First-principles data

gas-phase dissociative ionization e⁻ + MoO2EtCl → Mo(O)EtCl + O⁺ + 2 e⁻ by r²SCAN-D4//ωB97X-D3(BJ) (remark: not checked against measurements; a ground state's spin is unsure) => thermodynamic threshold energy at 0 K 20.52 eV
5-layer stack of BN in Ab Ca Ab Bc Ca stacking, stacking sequence read from the bottom up, capital letters denote anions by r²SCAN+rVV10 (remark: not checked against measurements) => energy of the conduction band bottom at M with the top-side vacuum level set to zero -1.058 eV, layer 1 character of the conduction-band minimum (bottom layer = 1) 1 %, layer 2 character of the conduction-band minimum (bottom layer = 1) 7 %, layer 3 character of the conduction-band minimum (bottom layer = 1) 23 %, layer 4 character of the conduction-band minimum (bottom layer = 1) 40 %, layer 5 character of the conduction-band minimum (bottom layer = 1) 29 %
the gas-phase dissociative ionization e⁻ + AsCl2(NCO) → AsCl(NCO)⁺ + Cl + 2 e⁻ by B2GP-PLYP-D3(BJ)//ωB97X-D3(BJ) (remark: not checked against measurements) => thermodynamic threshold energy at 0 K 11.44 eV
*C2H5 → *C2H4 + *H over Ru(10-11) by rev-vdW-DF2 => dTS(C-H), breaking bond 1.52 angstrom, ν_imag of the transition state (magnitude, slab frozen) 904 1/cm, net atomic Bader charges summed over the adsorbate in the transition state -0.28 e, zero-point energy correction to the forward activation energy -0.14 eV